First-principles data

DFT (PBEsol) gives an Al-for-Sn substitution in a sheet of SnSb2Te4 (biaxially strained in plane by +1%, doped at 1 in 4) a lattice parameter along the a axis of 4.322 Å, a z_max − z_min of the atomic positions of 10.82 Å, a doped-site bond distance d_avg, averaged over the 6 nearest neighbours of 2.925 Å and a relative change in area per atom of 0.000 %.
DFT (PBE) gives a Sb-for-Si substitution in trigonal Be2YNbSiGe (space group #156) (11.1% Sb substitution) a lattice parameter along the a axis of 3.788 Å, a cell parameter along the c axis of 7.489 Å, a doped-site bond distance d_avg, averaged over the 3 nearest neighbours of 2.328 Å and a volume change per atom of 1.252 %.